Within transition-state theory on r2SCAN+rVV10, a single Pb adatom on Si(100)-(2×1), with one H on each dimer atom (remark: this method missed its lab check on barriers; assumes that the spin changes freely along the path; the prefactor is assumed, and may be tenfold off) is found to have a hopping rate per path in the easiest direction at 25 °C of 9.9e-13 s⁻¹, a hopping rate per path in the easiest direction at 100 °C of 1.2e-07 s⁻¹, a hopping rate per path in the easiest direction at 250 °C of 0.080 s⁻¹ and a hopping rate per path in the easiest direction at 400 °C of 150 s⁻¹. Nd-doped rutile TiO2 with 1 Nd replacing Ti and 1 interstitial H per 16 formula units (lowest-energy ordering found, stress-free lattice, symmetry P1, ideal rutile axes chosen so that a ≤ b, single domain, mechanically clamped response at 0 K) was studied in DFT-PBEsol (remark: the same calculation in r2SCAN+rVV10 missed its lab check; the rutile cell is partly reconstructed; the rutile cell can't hold a distortion that may lower it; seems to include a switch that may be irreversible; the cell is polar, so this may be a frozen ferroelectric's response; undoped rutile TiO2 comes out much too soft), where its relative permittivity εr in the c direction from the D–E chord between ±1 MV/cm equals 326, its ΔPc at 1 MV/cm (E ∥ c, stiffer sense) equals 15.91 μC/cm2, its energy storage density at 1 MV/cm in the stiffer direction along the c axis equals 6.95 J/cm³, its electric polarisation induced by a 1 MV/cm field in the more polarisable sense of the c axis equals 41.61 μC/cm2 and its electrostatic energy density stored under a field of 1 MV/cm applied in the softer sense of the c axis equals 16.40 J/cm³. Within TASK, a carbon vacancy close to the interface between an Al2O3 overlayer and 4H-SiC(0001) (in 4H-SiC, 1.4 Å from Si-face Al2O3/4H-SiC(0001) interface 1, site coordinated by 4 Si) (remark: one site in one model; the defect moves or rebonds away from this site; the same calculation in HSE06 missed its lab check) is found to have a U_eff = E(q+1) + E(q−1) − 2E(q) at q = +1 of -0.49 eV and a U_eff = E(q+1) + E(q−1) − 2E(q) at q = 0 of 1.61 eV. A pair made of Zr substituting for Sc and F substituting for O in bixbyite O3Sc2 (most favourable atomic arrangement for each defect charge) was studied in DFT-HSE06 (remark: not checked against measurements), where its relaxation volume in charge state 0 equals 7.2 Å³, its minimum dE_f/dε over defect orientations for biaxial tensile strain in the (001) plane, charge state 0 equals -102 meV/%, its upper bound over defect orientations of the formation energy change per unit tensile biaxial strain in the (001) plane, defect charge 0 equals -88 meV/%, its minimum ∂E_form/∂ε over orientations, uniaxial tension along [110] with lateral relaxation, charge state 0 equals -52 meV/% and its highest slope of formation energy vs. tensile strain among defect orientations, uniaxial stress along [110], charge 0 equals -15 meV/%. A Zn atom (bonded to 5 O; 3.84 Å from the defect) at an O vacancy holding one H (charge -1; as H on metal; the missing O was bonded to 1 In, 1 Ga and 1 Zn; nearest metals Ga at 1.6 Å, In at 1.9 Å, Zn at 1.9 Å, Ga at 3.2 Å and In at 3.5 Å) in amorphous InGaZnO4 generated with a cooling rate of 3 K/ps was studied in DFT-r2SCAN (remark: such values missed their lab check; a learned potential made the glass; metals trap two of the electrons, and in HSE06 such forms are almost never as stable as charge +1; includes a lasting rearrangement of the glass), where its ⁶⁷Zn NMR quadrupolar coupling parameter C_Q equals -35.6 MHz and its EFG asymmetry parameter η equals 0.76. Within DFT-HSE06, a pair made of H at an interstitial site and P substituting for Si in alpha-quartz O2Si (space group P3221) (total spin moment of 1 μB in the +1 charge state and 0 μB in the 0 charge state, with a metastable structure in the +1 charge state) (remark: one charge is never the lowest (negative U); the carrier changes its orbital on the way; one vibration describes it poorly; such barriers missed their lab check, and real ones can be far lower) is found to have a ΔEb for h⁺ capture (Marcus), initial charge state 0 of 0.04 eV. perovskite BaSnO3 ((111) film at 0% biaxial strain, space group Pm-3m, pseudocubic axes a ≤ b ≤ c) was studied in r2SCAN+rVV10 (remark: this method missed its lab check; r2SCAN+rVV10 missed a lab check of how strain shifts anatase's soft mode), where its relative contribution of the soft mode to the lattice dielectric constant along a equals 0.33 and its soft-mode fraction of the ionic dielectric constant along b equals 0.33. The etch step H2O2(g) → H2O (near the surface, with no covalent bond to it) + O (on a further C and a further H), with the surface's C-H parted (the first reaction of H2O2 near the C-C dimer bond of (*C)2(*CH)CH) on diamond(100)(2×1) with each dimer atom capped by one H (cell area 1.01 nm²) was studied in transition-state theory on r2SCAN+rVV10 (remark: this method missed its lab check on barriers; another bond may react more easily), where its log10 of the rate per empty site in s⁻¹ for gas-phase reactant at 1 Torr crossing the barrier at 25 °C equals -14.9, its log10 of the rate per empty site in s⁻¹ for gas-phase reactant at 1 Torr crossing the barrier at 250 °C equals -7.0, its log10 of the rate per empty site in s⁻¹ for gas-phase reactant at 1 Torr crossing the barrier at 600 °C equals -2.6, its log10 of the rate constant (s⁻¹) from the adsorbed state at 25 °C equals -8.2 and its log10 of the rate constant (s⁻¹) from the adsorbed state at 250 °C equals 0.7. a bilayer of HfSSe (Se-Hf-S from the bottom) on HfSe2 in AbC BcA stacking (sites lettered from the bottom, anions in capitals, strained to a common lattice) was studied in rev-vdW-DF2 with spin-orbit coupling (remark: not checked against measurements; rough, as the gap is nearly or fully closed), where its valence band maximum at the Γ point with respect to the top-surface vacuum level equals -5.359 eV, its contribution of layer 1 from the bottom to the valence band maximum equals 99 %, its contribution of layer 2 from the bottom to the valence band maximum equals 1 %, its CBM energy at the M point referenced to the top-surface vacuum level equals -5.239 eV, its layer-resolved CBM weight (layer 1, numbered bottom to top) equals 49 % and its layer-resolved CBM weight (layer 2, numbered bottom to top) equals 51 %. The reaction OH(surface) + HBr(g) → Br(surface) + H2O(g) on (10-10) surface of AlN, capped with one OH per top-layer Al and one H per top-layer N, in which 6.5 OH per nm² have been replaced by Br (cell area 0.93 nm²) was studied in RPBE//r2SCAN+rVV10 (remark: not checked against measurements; the starting surface has a lower form), where its integral reaction energy at this coverage, averaged from zero coverage equals 0.28 eV and its mean energy change of the reaction on going from 4.3 nm⁻² to this coverage equals 0.61 eV. An O atom (bonded to 2 Si at 1.56 to 1.70 Å with an angle of 166°; 2.4 Å from the defect's centre; 3.8 Å into the amorphous SiO2 from the interface) at an O vacancy (charge +2; 2.6 Å into the amorphous SiO2 from the interface) in a stack of SiO2 on 4H-SiC(1-100) was studied in DFT-HSE06 (remark: one small model of the interface), where its IAO atomic charge of oxygen in the electronic ground state equals -0.88 e. the reaction MoO2Cl2* → MoOCl2* + O* on Si-terminated Mo3Si(110) precovered with 14.8 H per nm² (1.35 nm² cell) was studied in r2SCAN+rVV10//rev-vdW-DF2 (remark: the same calculation in rev-vdW-DF2 missed its lab check on clean surfaces' barriers; the layer rearranges into a higher form than its reference, and a lower one may exist; an adsorbed state may be short-lived; a lower path, on which other bonds change too, may exist), where its forward activation barrier from the adsorbed reactant equals 0.99 eV. Within HSE06 ΔSCF on r2SCAN geometries, a pair made of Sn substituting for Ga and F substituting for O in monoclinic Ga2O3 (charge 0, on the O site with 3 Ga at 1.84 to 1.94 Å and the Ga site with 6 O at 1.94 to 2.07 Å, atom: Sn with 5 O at 2.12 to 2.37 Å and 1 F at 2.70 Å, part of the defect) (remark: such values missed their lab check, which had only other elements) is found to have a ΔEB(Sn 3d) relative to Sn_Ga (q = +1) of -1.76 eV. Within DFT-HSE06, interstitial hydrogen near the interface between amorphous Al2O3 and bixbyite In2O3(001) (d = 0.4 Å from interface 2 into a-Al2O3, bonding: 1 O (q = +1), 1 In (q = -1)) (remark: one site in one model) is found to have a spin-only total magnetic moment of the supercell, charge state -1 of 0.00 μ_B, a d(H–In), shortest bond of the H atom, q = -1 of 1.696 Å and an IAO charge of the H atom, charge state -1 of -0.20 e. Within HSE06 on r2SCAN geometries, an O atom (bonded to 3 Ga; 3.20 Å from the defect) at an O vacancy holding one H (charge +1; as H on metal; the missing O was bonded to 2 Ga and 1 Zn; nearest metals Ga at 1.8 Å, Zn at 2.1 Å, Ga at 2.7 Å, Ga at 3.6 Å and Ga at 3.6 Å) in amorphous Ga-Zn oxide (Ga:Zn = 2:1) (remark: such values missed their lab check; a learned potential made the glass) is found to have a C_Q (e²qQ/h) of ¹⁷O of 5.29 MHz. A surface O atom (bonded to 2 H and 3 Mg; donating 2 H bonds to O; 0.3 Å above the adsorbate-free surface's top heavy atom) beside reacted acetylacetone (enol) (split into C5H7O2 (with no bond to the surface) and H (on O)) on hydroxylated MgO(111) surface with 13.1 bridging OH groups per nm² (adsorbed at a surface density of 1.09 × 10¹⁴ per cm²) was studied in r2SCAN+rVV10 (remark: other products may be lower), where its smallest bond length d(O–H) equals 1.01 Å, its longest O–H bond length equals 1.02 Å, its smallest bond length d(O–Mg) equals 2.17 Å, its longest O–Mg bond length equals 2.34 Å and its d_min(H···O) as H-bond donor equals 1.54 Å. Within DFT-HSE06, Pd substituting for Ti in tetragonal BaO3Ti (space group P4mm) (remark: the perfect host is probably unstable at 0 K; a further charge may be stable) is found to have a maximum stable charge state of 0.00 e. A surface N atom (bonded to 2 Si, and to O of the adsorbate; 2.8 Å below the adsorbate-free surface's top heavy atom) beside adsorbed atomic O on NH2-, OH- and NH-terminated amorphous Si2N2O (1.7, 3.4 and 3.4 per nm², respectively) (adsorbed at a surface density of 0.85 × 10¹⁴ per cm²) was studied in r2SCAN on r2SCAN+rVV10 geometries (remark: one small patch, and a learned potential made the glass; the surface is metastable, as it has a lower form; a bond of the surface opens), where its Bader charge on N in the ground state equals -1.37 e and its final-state Bader charge of N, including the core-hole charge equals -1.07 e. SiH3Cl* dissociation to SiH3* and Cl* on the Co/Si-terminated CoSi(100) surface at a preadsorbed CH2CHCH2 coverage of 3.4 nm⁻² (A = 1.17 nm²) was studied in RPBE//rev-vdW-DF2 (remark: the layer rearranges into a higher form than its reference, and a lower one may exist; it may split as it lands; the reactant is unbound in this method, so this means little), where its forward activation barrier from the adsorbed reactant equals 0.81 eV. A pair made of Y substituting for Al and Mg substituting for Al in alpha-Al2O3 (charge 0, spin 1/2, about C1 symmetry, nucleus: Al with 6 O at 1.80 to 1.99 Å, 1.97 Å from the atom with the most spin) was studied in DFT-HSE06, where its net spin within the atom's Voronoi cell equals -0.008 electrons, its spin-up minus spin-down s occupation in the atom's PAW sphere equals -0.002 electrons, its PAW-sphere p spin population of the atom equals -0.003 electrons and its Nd↑ − Nd↓ in the atom's PAW sphere equals -0.002 electrons. An O atom (neighbours Ga at 1.91 Å (which has 5 O), In at 2.06 Å (5 O), In at 2.15 Å (5 O); 3.54 Å from the defect) at an O vacancy (charge 0; the missing O was bonded to 1 In, 2 Ga and 1 Zn; nearest metals Ga at 1.5 Å, Zn at 1.8 Å, In at 2.3 Å, Ga at 2.8 Å and Zn at 3.1 Å) in non-crystalline In–Ga–Zn oxide with [In]:[Ga]:[Zn] = 1:4:1 was studied in r2SCAN with a full core hole (remark: such values missed their lab check; a learned potential made the glass), where its O K-edge onset energy relative to that of the same atom in the defect-free cell equals -0.39 eV and its shift in the center of gravity of the O K-edge absorption relative to the same atom without the defect equals 0.34 eV. Within LAK on r2SCAN geometries, an In atom (bonded to 6 O; 3.76 Å from the defect) at an O vacancy (charge +2; the missing O was bonded to 3 In; nearest metals In at 2.1 Å, In at 2.1 Å, In at 2.7 Å, Zn at 3.0 Å and In at 3.8 Å) in a-InZnO (In:Zn = 5:1) (remark: such values missed their lab check, which had only other elements; a learned potential made the glass) is found to have a nuclear quadrupole interaction constant C_Q(¹¹⁵In) of 337 MHz. An O atom (bonded to 2 In and 2 Ga; 3.50 Å from the defect) at an O vacancy (charge +2; the missing O was bonded to 1 In and 2 Ga; nearest metals Ga at 1.9 Å, In at 2.2 Å, Ga at 2.3 Å, Ga at 3.2 Å and Ga at 3.3 Å) in a-InGaO (In:Ga = 1:5) was studied in LAK on r2SCAN geometries (remark: such values missed their lab check; a learned potential made the glass), where its C_Q (e²qQ/h) of ¹⁷O equals 2.83 MHz. Within r2SCAN on HSE06 geometries, Mg on B's site in BN (space group F-43m) (charge +1, spin 1, about C3v symmetry, nucleus: N with 4 B at 1.55 to 1.57 Å, 2.37 Å from the atom with the most spin, mean of 3 alike) (remark: probably depends on the cell's size) is found to have a ¹⁴N nuclear quadrupole coupling constant of 0.32 MHz and a net spin within the atom's Voronoi cell of 0.042 electrons.